Calculated properties

[r²SCAN+rVV10] a single Co adatom on Mo(110) with Sn in a quarter of its top layer (remark: the added element's arrangement is assumed): adatom–Mo bond length (shortest) at the most stable site = 2.47 Å, adatom z coordinate at its ground-state site, with the clean surface's topmost atom at z = 0 = 1.22 Å, QTAIM (Bader) charge at the minimum-energy site = -0.16 e, magnitude of the adatom's Hirshfeld magnetic moment (spin only) at the lowest-energy site = 2.03 μ_B